Computed values

Q: What does PBEsol+D3(BJ) give for Rb1 S1 Se1 Yb1 in R3m, No. 160 (remark: 4f levels left out)?
A: The calculated energy gap is 0.00 eV.

Q: What does SCAN give for a nanosheet of Cd1 Cl2 (2L, parallel orientation, Cl eclipsing Cl)?
A: The E_vac − E_VBM is 8.39 eV.

Task: estimate the GGA-PBE result for TaAsP in P4/mmm (1 + 1 superlattice).
Answer: calculated energy gap 0.00 eV

Q: What does rVV10 give for a nanosheet of Bi2 S1 Te2 (2L, parallel orientation, Te eclipsing Te)?
A: The E_vac − E_CBM is 4.64 eV.

Q: What does GGA-PBE give for As1 Ga1 In1 P1 in Pmm2, No. 25?
A: The conduction-band effective mass is 0.03 m_e.

Q: What does PET-OMat-S (machine-learned potential) give for CoPdNi in P3m1?
A: The bulk modulus K is 182 GPa.

Task: estimate the LAK result for C2 N1 P1 Ta2 Zr2 in P4/mmm, No. 123 (1/1 superlattice).
Answer: calculated energy gap 0.00 eV

Task: estimate the GW (G0W0@PBE) result for Hf1 Pd2 Sn2 Zr1 in P-4m2, No. 115 (1/1 superlattice).
Answer: calculated energy gap 0.70 eV

Q: What does GGA-PBEsol give for Mg3 O2 S1 in P-3m1, No. 164 (remark: doubtful)?
A: The hole effective mass (harmonic mean over directions) is 0.483 m_e.

Q: What does MACE-MPA-0 (machine-learned potential) give for TaNbC2 in P-6m2?
A: The volume is 11.7 Å³/atom.

Q: What does r²SCAN give for Co1 Mo1 Ru2 in P-6m2, No. 187?
A: The net magnetization is 0.00 μ_B/atom.

Q: What does GGA-PBEsol give for As4 Mo2 Nb1 Ta1 in Pm, No. 6 (1/1 superlattice)?
A: The density of states N(E) averaged over approximately E_F ± 0.4 eV is 0.560 states/eV per atom.

Task: estimate the GGA-PBE result for alpha-NiS in P63/mmc.
Answer: ΔH_f -0.27 eV/atom
As measured, it has a formation enthalpy of -0.481 eV/atom (NiAs type, 298 K).

Q: What does PET-OMat-S (machine-learned potential) give for Cd2Hg2SeSTe2 in Pmm2 (2 + 2 superlattice)?
A: The volume is 32.4 Å³/atom.

Q: What does SevenNet-l3i5 (machine-learned potential) give for Ge1 O8 Si2 Sn1 in P-4m2, No. 115 (1/1 superlattice)?
A: The volume is 20.8 Å³/atom.

Q: What does GGA-PBEsol give for Ge3 Ni2 Pd2 Si1 in Pm, No. 6 (1/1 superlattice)?
A: The volume is 14.2 Å³/atom.

Q: What does rev-vdW-DF2 give for Nb1 S1 Se1 Ta1 Te2 in P3m1, No. 156 (2/2 superlattice)?
A: The volume is 23.9 Å³/atom.

Q: What does PBE+D3(BJ) give for a nanosheet of Cd1 F2 (2L, θ = 0°, F aligned over a deeper F atom)?
A: The interlayer binding energy E_b of the two sheets is 0.203 J m⁻².

Q: What does PET-MAD-S 1.6 (machine-learned potential) give for zinc-blende AlAs in F-43m?
A: The ΔH_f is -0.61 eV/atom.
Experiment gives it a formation enthalpy of -27.8 kcal/mol (298 K).

Q: What does DFT-LDA give for a nanosheet of Bi1 Sc1 Se2 Te1 (2L, θ = 180°, Te atop Bi) (remark: doubtful)?
A: The E_vac − E_CBM is 4.02 eV.

Task: estimate the GGA-PBE result for Ni2SSe in P-6m2.
Answer: ΔH_f -0.24 eV/atom

Task: estimate the GFN1-xTB (tight binding) result for Pb3 Se4 Sn1 in R3m, No. 160.
Answer: volume 25.2 Å³/atom

Task: estimate the RPBE result for Co1 Cr2 Rh1 in Fm-3m, No. 225 (remark: doubtful: it includes the strain energy of another functional's geometry).
Answer: ΔH_f 0.18 eV/atom

Q: What does PET-OMat-S (machine-learned potential) give for Br2 Cs2 Ge1 I4 Sn1 in Pmmm, No. 47 (1/1 superlattice)?
A: The volume is 43.4 Å³/atom.

Q: What does DFT-LDA give for As1 Ga2 N1 in P3m1, No. 156?
A: The volume is 16.4 Å³/atom.

Q: What does HSE give for a nanosheet of Sb1 Sc1 Se2 Te1 (bilayer, parallel stacking, Te over Se) (remark: doubtful: the gap is so narrow that the bands may be crossed or inverted)?
A: The calculated direct band gap is 0.064 eV.

Q: What does MACE-MPA-0 (machine-learned potential) give for Co1 Ge2 Ni1 Pd2 Si2 in Pm, No. 6 (2/2 superlattice)?
A: The ΔH_f is -0.39 eV/atom.

Task: estimate the SevenNet-l3i5 (machine-learned potential) result for Fe2NiPt in Pmmm (remark: doubtful: it relaxed to a cell whose proportions differ from the given one's by over 8%).
Answer: G_VRH 68.39 GPa, Hill-averaged Young's modulus 180.8 GPa and ω_max(Γ) of the simulation cell 280.6 cm^-1

Task: estimate the r²SCAN result for Al2 As1 Ga1 In1 P2 Sb1 in Pm, No. 6 (2/2 superlattice).
Answer: calculated energy gap 0.64 eV

Task: estimate the SevenNet-0 (machine-learned potential) result for Mo1 Ta1 Zr1 in Cmmm, No. 65 (1/1 superlattice).
Answer: volume 18.7 Å³/atom

Task: estimate the optB88-vdW result for Ba3SrBi2 in Immm.
Answer: volume 45.3 Å³/atom

Q: What does MACE-MPA-0 (machine-learned potential) give for Co1 Cu2 Ni1 in P2/m, No. 10 (1/1 superlattice)?
A: The G_VRH is 64.76 GPa and the Hill-averaged Young's modulus is 171.7 GPa.